According to MACE-MPA-0+D3(BJ) (machine-learned potential), monoclinic YLuSi2O7 in #5 has an atomic volume of 12.8 Å³/atom.
According to PBEsol, MgCd2ZnS4 in Pm (-1.2% biaxial strain in the (001) plane) has an atomic volume of 22.5 Å³/atom.
According to PBEsol, orthorhombic MoCoSi in #38 (+0.5% uniaxial strain along [001]) has an atomic volume of 12.0 Å³/atom.
At the PBEsol level, monoclinic Cu4O2SeS in #3 shows an atomic volume of 14.2 Å³/atom.
According to PBE, SrCuNiAs2 in I-4m2 (+1.5% biaxial strain in the (110) plane) has an atomic volume of 19.3 Å³/atom.
According to PBEsol, ScZn2Se3F in P-6m2 (at 2 GPa) has an atomic volume of 16.7 Å³/atom.
At the PET-MAD-S 1.6 (machine-learned potential) level, tetragonal TlCuTiN2 in #115 shows an atomic volume of 16.5 Å³/atom.
According to PBE, In3NAs2 in I-4m2 has an atomic volume of 24.2 Å³/atom.